Formula; Space group; Functional; Result
orthorhombic PrPd2Sn4 (110) surface; Cmcm; r2SCAN+rVV10; workfunction 4.37 eV
rhombohedral CsGa7; R-3m; r²SCAN; "G-modulus 25 GPa; tensile modulus 64 GPa"